Calculated properties

Task: estimate the B3LYP-D4/C-PCM result for the second transition state of F⁻ attack on the SiO2 model cluster Si(OH)2F-OSiH3 in aqueous solution (Si–O cleavage pathway) (4 further explicit waters, etchant at 1 mol/L, associative path; at this point: Si-O breaks).
Answer: Si-O distance (bond to the leaving group) 2.614 Å and magnitude of the imaginary frequency 105 cm-1

Task: estimate the ωB97X-D3(BJ) result for an intermediate of the gas-phase ligand exchange Ir(hfac)(CO)2 + Si2H6 → IrH(CO)2 + CF3C(O)CHC(CF3)OSiH2SiH3 (singlet, whose only reacting bonds are the old Ir-O and the new Ir-H; hfac: hexafluoroacetylacetonate).
Answer: Si-O distance (bond that the reaction forms) 3.13 Å and Si-O Mayer bond order (bond that the reaction forms) 0.04

Q: What does B3LYP-D4/C-PCM give for the second transition state in the aqueous cleavage of the Si-O bond of Si(NH2)(OH)2-OSiH3 (a cluster model of silicon oxynitride) by HF with HCl (3 further explicit waters, etchant at 1 mol/L, its parts already together, associative path; at this point: H transfer)?
A: The Si-O distance (bond to the leaving group) is 1.825 Å and the magnitude of the imaginary frequency is 557 cm-1.

Task: estimate the B3LYP-D4/C-PCM result for TS3 for Si–O cleavage by HF in the SiO2 cluster model Si(OH)2F-OSiH3 in aqueous solution (1 further explicit water, etchant at 1 mol/L, associative path; at this point: Si-O breaks).
Answer: Si-O distance (bond to the leaving group) 2.310 Å and magnitude of the imaginary frequency 78 cm-1

Task: estimate the B3LYP-D4/C-PCM result for the third transition state in the aqueous cleavage of the Si-O bond of Si(CF3)(OH)2-OSiH3 (a cluster model of a low-k film or a silane's monolayer) by acid hydrolysis with H3O⁺ (3 further explicit waters, etchant at 1 mol/L, associative path; at this point: Si-O breaks and H transfer).
Answer: Si-O distance (bond to the leaving group) 2.311 Å and magnitude of the imaginary frequency 123 cm-1

Task: estimate the B3LYP-D4/C-PCM result for the second transition state in the aqueous cleavage of the Si-O bond of Si(NH2)3-OSiH3 (a cluster model of silicon oxynitride) by F⁻ with NH4⁺ (3 further explicit waters, etchant at 1 mol/L, its parts already together, associative path; at this point: H transfer).
Answer: Si-O distance (bond to the leaving group) 1.742 Å and magnitude of the imaginary frequency 1073 cm-1

Task: estimate the B3LYP-D4/C-PCM result for the intermediate in the aqueous cleavage of the Si-O bond of Si(OH)3-OC(O)CH3 (a cluster model of deposited SiO2) by OH⁻ (3 further explicit waters, etchant at 1 mol/L, associative path; at this point: adduct).
Answer: Si-O distance (bond to the leaving group) 1.964 Å

Q: What does B3LYP-D4/C-PCM give for the second intermediate in the aqueous cleavage of the Si-O bond of Si(OH)3-OH by water (6 further explicit waters, in pure water, associative path; at this point: adduct)?
A: The Si-O distance (bond to the leaving group) is 2.065 Å.